HISS gives an O vacancy with 2 N in place of 2 O beside it near the interface of amorphous SiO2 on β-Ga2O3(-201) (1.0 Å into the β-Ga2O3 from interface 1) (remark: one site in one model; involves a charge at which two N have bonded as N2 or its anion; the defect moves or rebonds away from this site; includes a wider rearrangement of the stack; the same calculation in HSE06 missed its lab check) an ε(+4/+1) above the β-Ga2O3 valence band maximum of 2.60 eV.